Computed values

compound & symmetry & system & functional & remark & energy of formation [eV/atom] \\
\hline
VSiO(PO4)2 & P4/ncc & - & r2SCAN+U & - & -2.61 \\
Sc$_{2}$Te$_{3}$ & Fddd & - & r2SCAN+rVV10 & - & -1.44 \\
IrLaCa$_{2}$ & Cmcm & - & r2SCAN+rVV10 & - & -0.40 \\
Zr(O$_{0.75}$S$_{0.25}$)$_{2}$ & P2$_{1}$/c & configurationally random alloy & r²SCAN & The cell didn't keep the structure that is given, since its atoms moved up to 1.5 Å from their sites, so its values are those of a distorted form & -3.08 \\